First-principles data

## Cs₄CaNi₃F₁₂ [R-3m, rhombohedral]
r2SCAN+U results
remark: the magnetic order is undecided
highest magnetic moment on any atom: 1.75 Bohr magnetons
volume magnetization μ_0M: 0.21 T
magnetic energy difference ΔE = E_other − E_FM (lowest-energy other order): 0.0 meV per magnetic atom

## Ni₆As [P6₃/m, hexagonal]
DFT (PBE) results
ΔH_f: -0.07 eV per atom

## BaAuO₂Br [Ama2, orthorhombic]
r2SCAN+rVV10 results
V/N: 21.6 Å3/atom

## In₂AlHTe₃S [Cm, monoclinic]
r2SCAN meta-GGA results
ΔH_f: -0.46 eV per atom